Computed values

Formula	Symmetry	Theory	Result
Ta₃LiO₈	No. 14	DFT-HSE06	calculated band gap 5.26 eV
SmNi4In	F-43m	DFT-r2SCAN	shear modulus 53 GPa; Young's modulus 142 GPa